Calculated properties

| Formula | System | Functional | Remark | Marcus-theory energy barrier to electron capture, initial charge +2 [eV] |
|---|---|---|---|---|
| Si | Bi–Te defect pair (Bi_Si–Te_Si), spin state with total moment 1 μB for defect charge +2 and 0 μB for defect charge +1 | HISS | one charge is never the lowest (negative U); it has rearranged away from the named sites; the pair isn't bound at some charges; other motions may carry the capture; one vibration describes it poorly; such barriers missed their lab check, and real ones can be far lower | 0.20 |